Task: estimate the LAK on r²SCAN geometries result for a Zn atom (bonded to 4 O; 2.59 Å from the defect) at interstitial H (charge -1; as a hydroxyl; nearest metals Ga at 2.5 Å, Ga at 2.6 Å, Zn at 2.6 Å, Zn at 2.9 Å and Zn at 3.4 Å) in amorphous Ga-Zn-O with Ga:Zn = 1:1 (remark: such values missed their lab check; a learned potential made the glass; metals trap two of the electrons; includes a lasting rearrangement of the glass; the sign means little, as η is near 1).
Answer: nuclear quadrupole coupling constant C_Q of ⁶⁷Zn -26.0 MHz

Q: What does LAK on r²SCAN geometries give for a Zn atom (bonded to 4 O; 2.82 Å from the defect) at interstitial H (charge +1; as a hydroxyl; nearest metals Zn at 2.4 Å, Zn at 2.4 Å, Zn at 2.5 Å, Zn at 2.8 Å and Zn at 2.8 Å) in amorphous In-Zn oxide (In:Zn = 1:5) (remark: such values missed their lab check; a learned potential made the glass)?
A: The nuclear quadrupole coupling constant C_Q of ⁶⁷Zn is -16.7 MHz.

Task: estimate the r2SCAN meta-GGA result for a Zn atom (bonded to 4 O at 1.92 to 2.05 Å) (the higher in coupling of 2 such) in amorphous In-Ga-Zn-O (In:Ga:Zn = 1:3:6) (quenched sample no. 7, free of defects) (remark: such values missed their lab check; a learned potential made the glass).
Answer: nuclear quadrupole coupling constant C_Q of ⁶⁷Zn 27.5 MHz and quadrupolar asymmetry parameter ηQ 0.45

Task: estimate the HSE06 on r²SCAN geometries result for a Zn atom (bonded to 3 O and 1 H; to 4 O without the defect; 1.67 Å from the defect) at an O vacancy holding two H (charge +2; as one H on metal and a hydroxyl; the missing O was bonded to 1 Ga and 3 Zn; nearest metals Zn at 1.7 Å, Zn at 2.0 Å, Zn at 2.9 Å, Ga at 3.0 Å and Zn at 3.1 Å) in amorphous Ga-Zn-O with Ga:Zn = 1:2 (remark: such values missed their lab check; a learned potential made the glass; includes a lasting rearrangement of the glass).
Answer: nuclear quadrupole coupling constant C_Q of ⁶⁷Zn 12.1 MHz

Q: What does HSE06 on r²SCAN geometries give for a Zn atom (bonded to 4 O at 1.99 to 2.04 Å) (the higher in coupling of 2 such) in amorphous In-Zn-O with In:Zn = 1:2 (quenched sample no. 5, free of defects) (remark: such values missed their lab check; a learned potential made the glass)?
A: The nuclear quadrupole coupling constant C_Q of ⁶⁷Zn is 17.8 MHz.

Q: What does LAK on r²SCAN geometries give for a Zn atom (bonded to 4 O; to 5 O without the defect; 3.60 Å from the defect) at an O vacancy (charge 0; the missing O was bonded to 2 In and 2 Zn; nearest metals In at 1.9 Å, In at 1.9 Å, Zn at 2.2 Å, Zn at 2.3 Å and Ga at 3.4 Å) in amorphous InGaZnO4 cooled from the melt at 3 K/ps (remark: such values missed their lab check; a learned potential made the glass)?
A: The nuclear quadrupole coupling constant C_Q of ⁶⁷Zn is 29.3 MHz.

Task: estimate the r2SCAN meta-GGA result for a Zn atom (bonded to 4 O at 1.93 to 2.04 Å) in amorphous In-Ga-Zn oxide (In:Ga:Zn = 2:1:3) (defect-free, quenched sample 6) (remark: such values missed their lab check; a learned potential made the glass; the sign means little, as η is near 1).
Answer: nuclear quadrupole coupling constant C_Q of ⁶⁷Zn 25.3 MHz and quadrupolar asymmetry parameter ηQ 0.94

Q: What does LAK on r²SCAN geometries give for a Zn atom (bonded to 4 O; 2.45 Å from the defect) at interstitial H (charge +1; as a hydroxyl; nearest metals Zn at 2.4 Å, Zn at 2.5 Å, Zn at 2.5 Å, Zn at 2.6 Å and Zn at 2.8 Å) in amorphous Ga-Zn-O with Ga:Zn = 1:5 (remark: such values missed their lab check; a learned potential made the glass; includes a lasting rearrangement of the glass)?
A: The nuclear quadrupole coupling constant C_Q of ⁶⁷Zn is -17.1 MHz.